{"compound": "Fe2(C2O4)(HPO4)2·2H2O", "space_group": "P-1", "method": "HSE06", "computed VBM–CBM gap [eV]": 4.13}